DFT results

Task: estimate the r²SCAN result for Ir1 Ru1 Y1 Zr1 (space group F-43m).
Answer: reflectance at a wavelength of 450 nm 39 %, reflectance at a wavelength of 550 nm 46 %, reflectance at a wavelength of 633 nm 53 % and reflectance at a wavelength of 650 nm 54 %

Task: estimate the r²SCAN result for RbPuSbO6 (space group Imma).
Answer: V/N 16.7 Å³ per atom

Task: estimate the r²SCAN result for Ag1 Sn1 Sr1 (space group Pnma).
Answer: interband contribution to ε2 at 0.5 eV 31, interband contribution to ε2 at 0.75 eV 22, interband contribution to ε2 at 1 eV 17, interband contribution to ε2 at 1.25 eV 11, interband contribution to ε2 at 1.5 eV 11 and interband contribution to ε2 at 2 eV 16

Q: What does r²SCAN+U give for Eu1 Mg1 O6 Sr1 W1 (space group F-43m)?
A: The mean Eu spin magnetic moment including the spin polarization it induces is 6.99 Bohr magnetons.

Task: estimate the r²SCAN result for B18 Ba2 Y1 (space group P4/mmm).
Answer: CIELAB lightness L* 56, CIELAB red-green coordinate a* -3, colour coordinate b* -8 and C*ab 8

Q: What does r²SCAN give for Sr2Pt3GeSi4 (space group P-4m2)?
A: The 3p orbital population per Si atom (occupied states) is 3.0 and the occupied Si 3p band centre relative to EF is -3.73 eV.

Q: What does r²SCAN+rVV10 give for C2H8N10O4 (space group P21/c)?
A: The 2p orbital population per C atom (occupied states) is 2.1, the centroid of the occupied C 2p PDOS (E_VBM = 0) is -5.36 eV, the 1s orbital population per H atom (occupied states) is 0.4, the centroid of the occupied H 1s PDOS (E_VBM = 0) is -7.79 eV, the 2p orbital population per O atom (occupied states) is 4.6 and the centroid of the occupied O 2p PDOS (E_VBM = 0) is -3.75 eV.

Q: What does r²SCAN give for the 193Ir nuclear gamma resonance (NGR) spectrum of Ir1 Ni1 O6 Sr3 (space group R-3c)?
A: The δIS (Ir, rel. to Ir metal) is -0.70 mm/s.

Task: estimate the r²SCAN result for Ag3 F6 In1 (space group R-3c).
Answer: V/N 15.7 Å³ per atom

Task: estimate the r²SCAN result for Sr9Sn3N2 (space group P-3m1).
Answer: density of states at the Fermi energy including spin-orbit interaction 0.46 per eV per atom

Task: estimate the r²SCAN+rVV10 result for Sr5As2OS (space group P4/mmm).
Answer: ΔHf -1.95 eV per atom

Q: What does r²SCAN+rVV10 give for Ag1 Ba1 F1 Po1 (space group P4/nmm)?
A: The calculated bandgap is 1.35 eV.